{"formula": "SrNiAu11 intermetallic", "sg": "C2/m, monoclinic", "xc": "r²SCAN", "net magnetization [μB per atom]": 0.00}
{"formula": "CaGaAs", "sg": "Pnma", "xc": "r²SCAN", "average QTAIM atomic volume of Ca [Å³]": 14.5, "average QTAIM atomic volume of Ga [Å³]": 20.7, "average QTAIM atomic volume of As [Å³]": 35.0}
{"formula": "BaSe3", "sg": "Cmcm", "xc": "r2SCAN+rVV10 shifted to the HSE06 gap", "refractive index extrapolated to infinite wavelength": 2.45, "ion-clamped dielectric constant": 5.99, "index of refraction n for 589 nm light": 2.48, "Δn (long-wavelength limit)": 0.269, "589 nm birefringence": 0.579, "E_onset (direct absorption, α = 1/μm) [eV]": 0.93}
{"formula": "Y2AuZn16 intermetallic", "sg": "R3m, rhombohedral", "xc": "r²SCAN", "bare intraband plasma frequency ħω_p [eV]": 3.93, "minimum unscreened ħω_p over polarizations [eV]": 3.86, "position of the lowest plasmon resonance [eV]": 12.75, "absorptance averaged over the solar spectrum in the opaque limit [%]": 35, "luminous transmittance of a 10 nm thick film [%]": 17, "energy width ΔE of the hyperbolic window [eV]": 0.00}